{"compound": "orthorhombic Sn₂CdPb₃TeSe₅", "space_group": "Cmmm", "method": "PBEsol", "cell volume per atom [Å³/atom]": 27.6}
{"compound": "rhombohedral GaScO₃", "space_group": "R3̄", "method": "MACE-MPA-0 (machine-learned potential)", "formation enthalpy [eV per atom]": -2.73}
{"compound": "Ga3AlO6", "space_group": "Cm", "system": "neutral Ga vacancy (site 2 of 3), 40-atom cell, from the pure elements", "method": "PBE", "defect formation enthalpy ΔHf [eV]": 8.94}
{"compound": "Pt3Si2", "space_group": "Cmcm", "method": "RPBE", "mean density of states in a window of roughly ±0.4 eV centred on EF [states/eV per atom]": 0.336}